DFT results

amorphous oxide with a metal composition of In:Ga:Zn = 2:3:1, In atom (bonded to 6 O at 2.04 to 2.38 Å), no defects, quench #7
functional: r2SCAN with semicore states
remark: such values missed their lab check, which had only other elements; a learned potential made the glass
¹¹⁵In C_Q: -122 MHz

amorphous oxide with a metal composition of In:Ga:Zn = 2:1:1, O atom (bonded to 2 In and 1 Ga; 2.55 Å from the defect) at an O vacancy with one H 2.1 Å away (charge -1; as H on metal; the missing O was bonded to 2 In and 1 Ga; the metals nearest to the vacant site are Ga at 1.5 Å, In at 1.7 Å, In at 2.3 Å, Ga at 3.8 Å and In at 3.9 Å)
functional: HSE06 on r2SCAN geometries
remark: such values missed their lab check; a learned potential made the glass; metals trap two of the electrons, and in HSE06 such forms are almost never as stable as charge +1
nuclear quadrupole coupling constant C_Q of ¹⁷O: 5.95 MHz

intermediate in the aqueous cleavage of the Si-O bond of Si(CH3)(OH)2-OH (a cluster model of a low-k organosilicate) by water (helped by H3PO4), 3 further explicit waters, etchant at 1 mol/L, associative path; at this point: adduct
functional: ωB97M-V/SMD//B3LYP-D4
Si(central)–O(leaving) Wiberg index: 0.36
intrinsic atomic orbital partial charge on the central silicon atom: 1.78 e
IAO partial charge of the leaving oxygen atom: -0.69 e

gallium(III) nitride (GaN), Ca_Ga–Cd_Ga complex, charge -1, spin 1/2, about Cs symmetry, nucleus: N with 3 Ga at 1.90 to 1.91 Å and 1 Cd at 2.16 Å, 3.34 Å from the atom with the most spin, mean of 2 alike
functional: PBEsol on HSE06 geometries
a_iso(¹⁴N): 1.97 MHz
dipolar hyperfine coupling T of ¹⁴N (A∥ = A_iso + 2T): 3.06 MHz
e²Qq/h (¹⁴N): -0.62 MHz
spin density integrated over the atom's Voronoi cell: 0.060 electrons